At the SevenNet-0 (machine-learned potential) level, CaY2AlO [P4/mmm] shows a G_Hill of 37.38 GPa, a Young's modulus (Voigt–Reuss–Hill average) of 97.59 GPa, a single-crystal elastic constant C11 of 143.4 GPa, a single-crystal elastic constant C12 of 69.45 GPa, a single-crystal elastic constant C13 of 47.49 GPa and a single-crystal elastic constant C33 of 139.2 GPa.
At the PBEsol level, ordered PbS₀.₂₅Se₀.₇₅ [P4/mmm] shows a G_Hill of 30.80 GPa, a Young's modulus (Voigt–Reuss–Hill average) of 77.86 GPa, a single-crystal elastic constant C11 of 95.84 GPa, a single-crystal elastic constant C12 of 59.72 GPa, a single-crystal elastic constant C13 of 12.13 GPa and a single-crystal elastic constant C33 of 135.5 GPa.
According to PET-OMAD-S (machine-learned potential), Ge₂PtS₂Te [P3m1] has a G_Hill of 20.56 GPa, a Young's modulus (Voigt–Reuss–Hill average) of 56.86 GPa, a single-crystal elastic constant C11 of 113.6 GPa, a single-crystal elastic constant C12 of 70.03 GPa, a single-crystal elastic constant C13 of 68.03 GPa and a single-crystal elastic constant C33 of 92.44 GPa.
At the PET-OMat-S (machine-learned potential) level, ordered Cd₀.₇₅Mg₀.₂₅S₀.₇₅Se₀.₂₅ [R3m] shows a G_Hill of 17.49 GPa, a Young's modulus (Voigt–Reuss–Hill average) of 47.10 GPa, a single-crystal elastic constant C11 of 79.75 GPa, a single-crystal elastic constant C12 of 39.57 GPa, a single-crystal elastic constant C13 of 34.47 GPa and a single-crystal elastic constant C33 of 84.75 GPa.
At the PET-OMat-S (machine-learned potential) level, Sc₃HfZr₂Ni₆ [C2/m] shows a G_Hill of 30.09 GPa, a Young's modulus (Voigt–Reuss–Hill average) of 83.39 GPa, a Poisson's ratio ν_H in the Hill approximation of 0.385, a longitudinal wave velocity of the polycrystalline aggregate of 4.705 km s⁻¹, an isotropic aggregate V_S of 2.032 km s⁻¹ and a Debye characteristic temperature from elastic data of 270.7 K.
According to PET-OMat-S (machine-learned potential), La2GaSn2Ge [P-6m2] has a G_Hill of 10.63 GPa, a Young's modulus (Voigt–Reuss–Hill average) of 29.80 GPa, a single-crystal elastic constant C11 of 66.98 GPa, a single-crystal elastic constant C12 of 64.06 GPa, a single-crystal elastic constant C13 of 30.54 GPa and a single-crystal elastic constant C33 of 76.67 GPa.
According to MACE-MPA-0 (machine-learned potential), RbNaOsO₄ [I-4] has a G_Hill of 7.67 GPa, a Young's modulus (Voigt–Reuss–Hill average) of 20.86 GPa, a single-crystal elastic constant C11 of 53.24 GPa, a single-crystal elastic constant C12 of 15.98 GPa, a single-crystal elastic constant C13 of 15.73 GPa and a single-crystal elastic constant C33 of 29.60 GPa.
According to PBEsol, H-LaBO₃ [P2₁/m] has a G_Hill of 44.53 GPa, a Young's modulus (Voigt–Reuss–Hill average) of 117.8 GPa, a Poisson's ratio ν_H in the Hill approximation of 0.322, a longitudinal wave velocity of the polycrystalline aggregate of 5.703 km s⁻¹ and an isotropic aggregate V_S of 2.920 km s⁻¹.
According to PET-MAD-S 1.6 (machine-learned potential), TaV4 [I4/m] has a G_Hill of 27.98 GPa, a Young's modulus (Voigt–Reuss–Hill average) of 78.88 GPa, a single-crystal elastic constant C11 of 189.0 GPa, a single-crystal elastic constant C12 of 133.7 GPa, a single-crystal elastic constant C13 of 111.8 GPa and a single-crystal elastic constant C33 of 218.2 GPa.
At the MACE-MPA-0 (machine-learned potential) level, TiCuAu [I4mm] shows a G_Hill of 50.27 GPa, a Young's modulus (Voigt–Reuss–Hill average) of 135.6 GPa, a single-crystal elastic constant C11 of 171.2 GPa, a single-crystal elastic constant C12 of 150.0 GPa, a single-crystal elastic constant C13 of 113.1 GPa and a single-crystal elastic constant C33 of 256.8 GPa.
According to MACE-MPA-0 (machine-learned potential), Ba₂ZnGe [Amm2] has a G_Hill of 12.90 GPa, a Young's modulus (Voigt–Reuss–Hill average) of 33.16 GPa, a Poisson's ratio ν_H in the Hill approximation of 0.286, a longitudinal wave velocity of the polycrystalline aggregate of 2.953 km s⁻¹, an isotropic aggregate V_S of 1.617 km s⁻¹ and a Debye characteristic temperature from elastic data of 164.5 K.
At the MEAM (force field) level, MnFe₂Co [R-3m] shows a G_Hill of 53.49 GPa, a Young's modulus (Voigt–Reuss–Hill average) of 145.7 GPa, a single-crystal elastic constant C11 of 263.2 GPa, a single-crystal elastic constant C12 of 134.2 GPa, a single-crystal elastic constant C13 of 121.9 GPa and a single-crystal elastic constant C33 of 305.0 GPa.
At the PET-MAD-S 1.6+D3(BJ) (machine-learned potential) level, ordered Sc₀.₂In₀.₆Ga₀.₂N [R3m] shows a G_Hill of 56.10 GPa, a Young's modulus (Voigt–Reuss–Hill average) of 149.3 GPa, a single-crystal elastic constant C11 of 241.3 GPa, a single-crystal elastic constant C12 of 105.7 GPa, a single-crystal elastic constant C13 of 87.27 GPa and a single-crystal elastic constant C33 of 281.3 GPa.
At the PET-MAD-S 1.6 (machine-learned potential) level, Cd3Al3SbAs2Se3 [Cm] shows a G_Hill of 25.47 GPa, a Young's modulus (Voigt–Reuss–Hill average) of 66.22 GPa, a frequency of the highest optical mode at Γ in the computed cell of 338.1 cm-1, an enthalpy of mixing ΔH_mix from the R3m end members CdAlAsSe and CdAlSbSe of 1.499 meV per atom, a Poisson's ratio ν_H in the Hill approximation of 0.300 and a longitudinal wave velocity of the polycrystalline aggregate of 4.298 km s⁻¹.
At the PET-OMAD-S (machine-learned potential) level, GeHgS2 [P-3m1] shows a G_Hill of 13.47 GPa, a Young's modulus (Voigt–Reuss–Hill average) of 35.41 GPa, a single-crystal elastic constant C11 of 103.8 GPa, a single-crystal elastic constant C12 of 37.63 GPa, a single-crystal elastic constant C13 of 8.03 GPa and a single-crystal elastic constant C33 of 31.28 GPa.
According to SevenNet-0 (machine-learned potential), Ti₂N [P6₃/mmc] has a G_Hill of 70.18 GPa, a Young's modulus (Voigt–Reuss–Hill average) of 182.4 GPa, a single-crystal elastic constant C11 of 306.3 GPa, a single-crystal elastic constant C12 of 115.2 GPa, a single-crystal elastic constant C13 of 53.76 GPa and a single-crystal elastic constant C33 of 309.7 GPa.
At the PET-MAD-S 1.6 (machine-learned potential) level, B₄AlPSb₄ [R3m] shows a G_Hill of 54.50 GPa, a Young's modulus (Voigt–Reuss–Hill average) of 136.3 GPa, a single-crystal elastic constant C11 of 159.2 GPa, a single-crystal elastic constant C12 of 40.19 GPa, a single-crystal elastic constant C13 of 54.68 GPa and a single-crystal elastic constant C33 of 213.9 GPa.
At the PET-OMat-S (machine-learned potential) level, Cd₆ZnS₇ [R3m] shows a G_Hill of 18.54 GPa, a Young's modulus (Voigt–Reuss–Hill average) of 49.97 GPa, a single-crystal elastic constant C11 of 83.45 GPa, a single-crystal elastic constant C12 of 40.82 GPa, a single-crystal elastic constant C13 of 37.50 GPa and a single-crystal elastic constant C33 of 93.60 GPa.
According to PET-OMAD-S (machine-learned potential), CaNbP₂ [R-3m] has a G_Hill of 59.15 GPa, a Young's modulus (Voigt–Reuss–Hill average) of 147.8 GPa, a single-crystal elastic constant C11 of 172.9 GPa, a single-crystal elastic constant C12 of 45.57 GPa, a single-crystal elastic constant C13 of 73.40 GPa and a single-crystal elastic constant C33 of 156.3 GPa.
At the PBEsol level, In₃B₂P₂As₃ [R3m] shows a G_Hill of 32.20 GPa, a Young's modulus (Voigt–Reuss–Hill average) of 84.21 GPa, a single-crystal elastic constant C11 of 101.2 GPa, a single-crystal elastic constant C12 of 51.69 GPa, a single-crystal elastic constant C13 of 45.13 GPa and a single-crystal elastic constant C33 of 189.3 GPa.
According to PET-OMAD-S (machine-learned potential), AgCdHgGaTe4 [I-4] has a G_Hill of 15.33 GPa, a Young's modulus (Voigt–Reuss–Hill average) of 41.19 GPa, a frequency of the highest optical mode at Γ in the computed cell of 193.3 cm-1, an enthalpy of mixing ΔH_mix from the I-42m end members AgCd₂GaTe₄ and AgHg₂GaTe₄ of 0.805 meV per atom, a Poisson's ratio ν_H in the Hill approximation of 0.343 and a longitudinal wave velocity of the polycrystalline aggregate of 3.154 km s⁻¹.
According to PET-MAD-S 1.6 (machine-learned potential), Ga₃PAsSb [P3m1] has a G_Hill of 38.43 GPa, a Young's modulus (Voigt–Reuss–Hill average) of 95.50 GPa, a single-crystal elastic constant C11 of 116.1 GPa, a single-crystal elastic constant C12 of 35.68 GPa, a single-crystal elastic constant C13 of 29.90 GPa and a single-crystal elastic constant C33 of 133.9 GPa.
According to MACE-MPA-0 (machine-learned potential), Ti₂CoAl₃ [P4/mmm] has a G_Hill of 79.55 GPa, a Young's modulus (Voigt–Reuss–Hill average) of 202.3 GPa, a single-crystal elastic constant C11 of 229.3 GPa, a single-crystal elastic constant C12 of 90.85 GPa, a single-crystal elastic constant C13 of 122.0 GPa and a single-crystal elastic constant C33 of 199.5 GPa.
At the PET-OMat-S (machine-learned potential) level, In2Al2SbAs3 [P-4m2] shows a G_Hill of 26.32 GPa, a Young's modulus (Voigt–Reuss–Hill average) of 67.70 GPa, a single-crystal elastic constant C11 of 92.32 GPa, a single-crystal elastic constant C12 of 24.91 GPa, a single-crystal elastic constant C13 of 41.39 GPa and a single-crystal elastic constant C33 of 75.18 GPa.